First-principles data

Task: estimate the PBEsol result for Pt₃Mg₂Ca (P4/mmm, No. 123).
Answer: elastic stiffness c33 173.4 GPa, elastic stiffness c44 64.39 GPa, Poisson's ratio (Voigt–Reuss–Hill average) 0.309, polycrystalline longitudinal sound velocity 4.074 km/s, isotropic aggregate V_S 2.143 km/s and Debye temperature from elastic wave velocities 279.2 K

Q: What does HSE03 give for Fe4SbAs (Imma)?
A: The calculated energy gap is 0.00 eV.

Q: What does HSE06 give for Be2Zn3CdSe3STe2 (P1)?
A: The bulk modulus is 60 GPa.

Task: estimate the HISS result for ordered Sn₀.₂Si₀.₈ (I4̄m2, No. 119).
Answer: atomic volume 22.4 Å3/atom